compound	case	theory	remark	result
N2O on a-Si3N4 with 4.3 NH2 and 4.3 NH per nm²	intact molecule, surface coverage 0.86 nm^-2	r²SCAN+rVV10	one small patch, and a learned potential made the glass; the surface is metastable, as it has a lower form	shortest hydrogen bond (N-H···O, from the surface's H to the acceptor) 2.24 Å; largest change in N-N bond length on adsorption -0.003 Å; largest change in N-O bond length on adsorption 0.001 Å
CH3F adsorbed on hydroxylated α-Al2O3(0001), with 15.3 bridging OH per nm²	coverage 0.73 per nm², intact	r²SCAN+rVV10	-	shortest hydrogen bond (O-H···F, from the surface's H to the acceptor) 1.96 Å; largest change in C-F bond length on adsorption 0.020 Å; largest change in C-H bond length on adsorption -0.002 Å
acetic acid adsorbed on α-cristobalite SiO2(101) with 4.9 single silanols per nm²	intact molecule, surface coverage 0.61 nm^-2	r²SCAN+rVV10	-	shortest hydrogen bond (O-H···O, from the surface's H to the acceptor) 1.66 Å; largest change in C-O bond length on adsorption -0.042 Å; largest change in O-H bond length on adsorption 0.025 Å; largest change in C-H bond length on adsorption 0.009 Å
tBuCOOH adsorbed on bare α-MoO3(010)	coverage 0.77 per nm², intact	r²SCAN+rVV10	-	shortest hydrogen bond (O-H···O, from the adsorbate's H to the acceptor) 1.90 Å; largest change in C-O bond length on adsorption -0.019 Å; largest change in C-C bond length on adsorption 0.014 Å